First-principles data

GaAlIn2P2Sb2 (No. 6) | TM | calculated bandgap energy: 0.21 eV
PtS6F2 (No. 12) | optB88-vdW | calculated bandgap energy: 1.25 eV
A15 Nb3Ge, +1.5% strain applied along the [001] axis | HISS+SOC | calculated bandgap energy: 0.00 eV; vs experimental value: unstrained Nb3Ge (A15, Pm-3n): band gap 0 eV (a metal, no gap)
Si3GeSn2 (No. 119), (001) biaxial strain, ε = +1% | DFT-LDA (remark: doubtful: the gap is so narrow that the bands may be crossed or inverted) | calculated bandgap energy: 0.14 eV
AgSrSCl (No. 129), +1.2% strain applied along the [001] axis | PBE0 | calculated bandgap energy: 2.89 eV
Zn2HgMgS4 (No. 160), +2.4% (0001) biaxial strain, out-of-plane dimension fixed | r2SCAN meta-GGA | calculated bandgap energy: 1.28 eV
Al5N2As2Sb (No. 160), using the Ga5N2As2Sb cell parameters | HSE06 hybrid DFT | calculated bandgap energy: 0.00 eV
GaZn (No. 166) | HSE06 hybrid DFT | calculated bandgap energy: 0.00 eV
PbTe2 (No. 205) | rev-vdW-DF2 | calculated bandgap energy: 0.18 eV
AlBN2 (No. 115), (110) biaxial strain, ε = +1.5% | TM | calculated bandgap energy: 3.05 eV
BAl2As3 (No. 156) | SCAN0 | calculated bandgap energy: 1.96 eV
Cu3K3Sb2 (No. 166) | B3LYP | calculated bandgap energy: 2.36 eV
Ca4Sr2Ba2Si3Ge (No. 107) | HSE06 hybrid DFT | calculated bandgap energy: 0.73 eV
Mo2In3Sb (Fmm2) | LDA (VWN) | calculated bandgap energy: 0.00 eV
CdI2-type NiO2 | DD-PBE0 | calculated bandgap energy: 2.20 eV
AlClBr2 (No. 1) | rVV10 (remark: doubtful: it relaxed to a cell whose proportions differ from the given one's by over 8%) | calculated bandgap energy: 3.52 eV